First-principles data

With HISS, we obtain for a zirconium substitutional on hafnium complexed with the oxygen vacancy in monoclinic HfO2 in P21/c, #14 (on the O site with 3 Hf neighbours at a mean 2.08 Å, net spin 0 μB at charge +2 and 1 μB at charge +1) (remark: such values missed their lab check) a relaxation energy (charge +2, from the geometry of charge +1) of 1.30 eV, a Huang Rhys factor (charge +2, from the geometry of charge +1) of 39, an effective phonon energy (charge +2, along the +2/+1 configuration coordinate) of 29 meV, a relaxation energy (charge +1, from the geometry of charge +2) of 1.28 eV, a Huang Rhys factor (charge +1, from the geometry of charge +2) of 38 and an effective phonon energy (charge +1, along the +2/+1 configuration coordinate) of 29 meV.